[PBEsol] ClHNa2 (R-3m), -2.4% biaxial strain parallel to (0001) (remark: without LO-TO splitting): highest optical phonon frequency at Γ = 682 cm-1
[PET-MAD-S 1.6 (machine-learned potential)] Bi2MoO8Ti (C2) (remark: without LO-TO splitting): highest optical phonon frequency at Γ = 822 cm-1
[MACE-MPA-0 (machine-learned potential)] Ga2InSb3 (R3): G_VRH = 23.41 GPa, aggregate Young's modulus Y (VRH) = 60.03 GPa, second-order elastic constant C11 = 78.21 GPa, second-order elastic constant C12 = 34.88 GPa, second-order elastic constant C13 = 23.93 GPa, second-order elastic constant C33 = 91.20 GPa
[PBEsol] CaCl2, sheet: cell length a = 4.057 Å, average nearest-neighbor distance = 2.724 Å, thickness t measured between outermost atomic centres = 2.783 Å, shortest Cl nearest-neighbour distance = 2.724 Å, maximum first-shell Cl–neighbour separation r_max = 2.724 Å